Calculated properties

Br on O's site in monoclinic HfO2 [P21/c] (on the O site with 3 Hf neighbours at a mean 2.08 Å, net spin 1 μB at charge +4 and 0 μB at charge +3) was studied in HISS (remark: it has rearranged away from the named sites; one charge is never the lowest (negative U)), where its total mass-weighted distortion ΔQ (+4/+3) equals 3.89 amu^½ Å and its maximum ionic displacement between the +4 and +3 charge states equals 0.20 Å.